Computed values

When the scandium tin carbide Sc₆Sn₂C [Fm3̄m, No. 225] is calculated with DFT (PBEsol), the formation energy is -0.68 eV per atom.
We ran HSE06 hybrid DFT on the cesium rubidium potassium bromide CsRbK₂Br₄ [P2/m, No. 10] and found that its electron effective mass is 0.39 electron masses.
We ran SevenNet-0 (machine-learned potential) on Hf₂Ti₂CN₃ [P3̄m1, No. 164] (remark: without LO-TO splitting) and found that its highest zone-center phonon is 650 cm⁻¹.
We ran HSE06 hybrid DFT on ZnGaAlS2O2 [C2] (+2% biaxial strain in the (001) plane) and found that its lowest optical phonon at the zone centre (negative if imaginary) is 99.15 cm⁻¹.
When In₂AlGaB₂P₆ [P1, No. 1] is calculated with DFT (PBEsol), the bulk modulus is 94 GPa.
We ran optB88-vdW+SOC on HfVS₂Se₂ [P2/m, No. 10] and found that its magnetic moment is 0.18 μB per atom.
When the hafnium zirconium tin selenide HfZrSnSe₆ [R3, No. 146] is calculated with BEEF-vdW, the formation energy is -0.95 eV per atom.
We ran r2SCAN+SOC on EuGe2-type BaSi₂ and found that its density of states within about 0.2 eV of the Fermi level is 0.278 states/eV per atom and its mean Fermi velocity is 5.675 10⁵ m/s.
We ran HSE06+D3 on ordered Ga₀.₅Al₀.₅Se [P6̄m2, No. 187] and found that its volume is 25.2 Å³ per atom.
When TiCoPtAl intermetallic [I4̄m2, No. 119] is calculated with r2SCAN-L, the formation energy is -0.75 eV per atom.
We ran HSE06 hybrid DFT on the cesium rubidium rhenium oxide CsRb₂ReO₄ [I4̄, No. 82] and found that its elastic constant C13 is 21.58 GPa, its elastic constant C33 is 24.61 GPa, its elastic constant C44 is 11.78 GPa, its Poisson's ratio (Hill average) is 0.321, its longitudinal speed of sound in a polycrystal is 2.894 km/s and its transverse speed of sound in a polycrystal is 1.486 km/s.
When Cu₂SnSiO₆ [Pmm2, No. 25] is calculated with HSE06+D3(BJ) (remark: not the ground state), the formation energy is -1.51 eV per atom.
When ordered Ga₀.₅Al₀.₅Sb [Pmm2, No. 25] is calculated with HSE06 hybrid DFT, the calculated smallest direct gap is 1.345 eV.
When the potassium sodium gold phosphide KNa₂Au₃P₂ [R3̄m, No. 166] is calculated with DSH, the calculated band gap is 1.23 eV.
We ran DFT (PBEsol) on the tungsten vanadium tantalum carbide WV₂TaC₄ [Pmm2, No. 25] and found that its calculated band gap is 0.00 eV.
When TaWSe₃Te [P3m1, No. 156] (-1.5% equibiaxial strain in (0001)) is calculated with TASK, the density of states within about 0.2 eV of the Fermi level is 0.489 states/eV per atom.